Computed values

With DFT-r2SCAN, we obtain for the (0001) face of Al2 C3 Zr5 (R-3m) a surface energy σ of 1.9 J/m2.

Calculations on the (021) surface of PrGeBi (Cmcm) with r2SCAN+rVV10 yield a surface energy σ of 0.8 J/m2.